Computed values

Q: What does r²SCAN+rVV10 give for Li₄MgCdAs₂Te (P3m1)?
A: The ρ_calc is 3.93 g/cc, the E_compound − E_competing phases is 20 meV per atom and the cohesive energy is 2.89 eV/atom.

Q: What does RPBE give for a (010) slab of Hf₈Cu₅Pb₂ (Cmmm) (remark: on (010), next to Pb)?
A: The RPBE energy barrier for dissociative chemisorption of H₂(g) is 2.02 eV, the RPBE transition-state energy for H₂ dissociation is 2.02 eV and the dissociative chemisorption energy of H₂ with fragments on neighbouring sites at the RPBE level is 1.75 eV.

Q: What does r²SCAN+U+rVV10 give for NiCr2O7 (R-3)?
A: The ρ_calc is 3.05 g/cc.

Q: What does r2SCAN meta-GGA give for Fe₂GaB (P-6m2)?
A: The maximum magnetic moment on an individual atom is 2.20 Bohr magnetons, the saturation magnetic polarisation Js is 1.10 T, the absolute spin polarisation at the Fermi level is 13 % and the lowest energy among non-FM spin configurations, referenced to FM is 15 meV per magnetic atom.

Q: What does r2SCAN meta-GGA give for Pt₃AsTe₂ (Cmcm)?
A: The ρ_calc is 12.02 g/cc, the E_compound − E_competing phases is 199 meV per atom, the cohesive energy is 4.28 eV/atom and the N(EF) is 0.52 per eV per atom.

Task: estimate the HSE06+D3 result for GaClF₂ (C2/m).
Answer: heat of formation -2.25 eV/atom

Q: What does r2SCAN meta-GGA give for Ta2VC3 (P-3m1)?
A: The shear modulus G is 222 GPa and the Young's modulus (Y) is 533 GPa.

Q: What does r2SCAN meta-GGA give for a (0001) slab of ThAl₃ (P6₃/mmc)?
A: The surface energy is 1.31 J/m2.